Computed values

[PBE] TiFe3Co2 (Cmmm), -3% biaxial strain in the (010) plane (remark: doubtful): mean density of states in a window of roughly ±0.2 eV centred on EF = 0.760 states/eV per atom, near-EF spin polarization = -44.45 %, largest atomic spin magnetic moment = 2.398 Bohr magnetons, strain energy per atom = 24.08 meV per atom, avg. in-plane stress (+ = tension) = -11.18 GPa
[PBE] CrN (P-6m2), +2.4% biaxial strain in the (11-20) plane: mean density of states in a window of roughly ±0.2 eV centred on EF = 0.725 states/eV per atom, mean magnitude of the group velocity on the Fermi surface = 3.231 10⁵ m/s, strain energy per atom = 23.10 meV per atom, avg. in-plane stress (+ = tension) = 19.19 GPa
[PBEsol] PbCdSSe (P4/mmm): mean density of states in a window of roughly ±0.2 eV centred on EF = 0.154 states/eV per atom, mean magnitude of the group velocity on the Fermi surface = 6.808 10⁵ m/s
[PBEsol] BaMoO3 (Cmcm): mean density of states in a window of roughly ±0.2 eV centred on EF = 0.383 states/eV per atom, near-EF spin polarization = 12.58 %, largest atomic spin magnetic moment = 1.037 Bohr magnetons
[LDA] Pd2NiPtGe4 (Pm), -0.8% biaxial strain in the (001) plane: mean density of states in a window of roughly ±0.2 eV centred on EF = 0.321 states/eV per atom, strain energy per atom = 1.184 meV per atom, avg. in-plane stress (+ = tension) = -1.569 GPa
[GFN1-xTB (tight binding)] SnSi4CGe4 (Cm), -0.8% biaxial strain in the (001) plane: mean density of states in a window of roughly ±0.2 eV centred on EF = 0.096 states/eV per atom
[LDA (VWN)] La2Y2Si3 (P-6m2), at 4.5 GPa: mean density of states in a window of roughly ±0.2 eV centred on EF = 0.924 states/eV per atom
[vdW-DF-C09] RuNbO4 (Cmmm): mean density of states in a window of roughly ±0.2 eV centred on EF = 0.638 states/eV per atom, near-EF spin polarization = -39.00 %, largest atomic spin magnetic moment = 0.640 Bohr magnetons
[r2SCAN] RuMo2Si6 (P-3m1), at 1.5 GPa: mean density of states in a window of roughly ±0.2 eV centred on EF = 0.511 states/eV per atom
[PBE] CeFeCoGe2 (I-4m2) (remark: doubtful): mean density of states in a window of roughly ±0.2 eV centred on EF = 1.226 states/eV per atom
[PBE] GaPb3 (P63/mmc), +1% biaxial strain in the (0001) plane: mean density of states in a window of roughly ±0.2 eV centred on EF = 0.574 states/eV per atom, avg. in-plane stress (+ = tension) = 0.718 GPa
[optB88-vdW] ordered AlP0.5Sb0.5 (P4/mmm): mean density of states in a window of roughly ±0.2 eV centred on EF = 0.558 states/eV per atom
[WC] CrFe2Si (Fm-3m): mean density of states in a window of roughly ±0.2 eV centred on EF = 1.401 states/eV per atom, mean magnitude of the group velocity on the Fermi surface = 1.050 10⁵ m/s, near-EF spin polarization = 98.34 %, largest atomic spin magnetic moment = 1.341 Bohr magnetons
[PBEsol] Ru2Cu3 (R-3m), -0.5% biaxial strain in the (0001) plane: mean density of states in a window of roughly ±0.2 eV centred on EF = 0.766 states/eV per atom, strain energy per atom = 0.952 meV per atom, avg. in-plane stress (+ = tension) = -2.374 GPa
[PBEsol] rhombohedral LaCoO3 (remark: doubtful): mean density of states in a window of roughly ±0.2 eV centred on EF = 0.477 states/eV per atom
[AM05] HfMoCN (R3m): mean density of states in a window of roughly ±0.2 eV centred on EF = 0.364 states/eV per atom, mean magnitude of the group velocity on the Fermi surface = 5.399 10⁵ m/s